Sr3Ca3As4P2 (P-62m), neutral As_P, 36 atoms per supercell, pure elements as reference / r2SCAN / formation energy: -0.07 eV
Ag8Zn2Ga, (001) surface slab, slab thickness of about 12 Å, indexed in the ordered cell, Ag atoms nearest the surface replaced with Au / HSE06 / calculated band gap: 0.00 eV
KHgC2N2I (Cmcm), neutral V_I, 28 atoms per supercell, pure elements as reference / PET-OMat-S+D3(BJ) (machine-learned potential) / formation energy: 1.48 eV
Cs3Rb2CuSb2 (R-3m), neutral V_Cs (next to 4 Cs, 3 Cu, 4 Rb and 3 Sb), 32 atoms per supercell, pure elements as reference / r2SCAN / formation energy: 1.13 eV
TiTa5 (P2_1/m), (100) face, d_slab = 10.7 Å / HISS / density of states within about 0.2 eV of the Fermi level: 0.972 states/eV per atom
Ta3Pt5 (Cmmm) / HSE06 / calculated band gap: 0.00 eV
TiCu9In2 (R-3m) / HSE06 / density of states within about 0.4 eV of the Fermi level: 0.374 states/eV per atom
SrPtIn (P-62m) / HSE06 / density of states within about 0.2 eV of the Fermi level: 0.448 states/eV per atom
CrMnAl2 (P4mm), (110) face, d_slab = 4.1 Å / HSE06 / density of states within about 0.2 eV of the Fermi level: 0.378 states/eV per atom / spin polarisation near the Fermi level: -0.33 % / largest spin moment on one atom: 3.970 μB
LiCrBr4 (P2/m), nanosheet, 2-layer / vdW-DF-C09 / cleavage energy: 0.39 J/m²
Ti5Se4 (I4/m) / LDA (remark: doubtful: it includes the strain energy of another functional's geometry) / formation energy: -1.15 eV per atom
Ca2NbPt3Ge4 (C222) / r2SCAN / lattice constant a: 5.901 Å / lattice constant b: 5.905 Å / lattice constant c: 10.99 Å